Simulation summary

single Ru adatom on Si-substituted Cu(100) (Si in 1/4 of the top layer) / r2SCAN+rVV10 (remark: this method missed its lab check on metal adatoms; functionals disagree on its spin; the added element's arrangement is assumed; one such structure, met by chance) / adsorption energy from the free atom, once it has entered or rearranged the surface -5.421 eV
a single Ir adatom at a B step (with a triangular microfacet), with Cu in every second site of its edge, of Ir(111) / r2SCAN+rVV10 (remark: this method missed its lab check on metal adatoms; the program warned about an electronic state; the added element's arrangement is assumed; one such structure, met by chance) / adsorption energy from the free atom, once it has entered or rearranged the surface -7.526 eV
Mo/Rh(110) (single adatom) / DFT (PBEsol) (remark: the same calculation in r2SCAN+rVV10 missed its lab check on metal adatoms; one such structure, met by chance) / adsorption energy from the free atom, once it has entered or rearranged the surface -7.193 eV
lone Cu adatom on two epitaxial Ag monolayers strained to the in-plane lattice of the underlying Mo(110) / r2SCAN+rVV10 (remark: this method missed its lab check on metal adatoms; probably depends on the cell's size; the added element's arrangement is assumed; one such structure, met by chance) / adsorption energy from the free atom, once it has entered or rearranged the surface -3.016 eV
lone Cu adatom on two epitaxial Al monolayers strained to the in-plane lattice of the underlying Ru(0001) / r2SCAN+rVV10 (remark: this method missed its lab check on metal adatoms; probably depends on the cell's size; the added element's arrangement is assumed; one such structure, met by chance) / adsorption energy from the free atom, once it has entered or rearranged the surface -4.785 eV